When an In atom (bonded to 6 O; 3.77 Å from the defect) at an O vacancy (charge +2; the missing O was bonded to 2 In and 1 Ga; nearest metals Ga at 2.4 Å, In at 2.5 Å, In at 2.5 Å, Ga at 3.0 Å and Zn at 3.1 Å) in InGaZnO4 with an amorphous structure is calculated with HSE06 on r²SCAN geometries (remark: such values missed their lab check, which had only other elements; a learned potential made the glass), the C_Q(¹¹⁵In) is -211 MHz.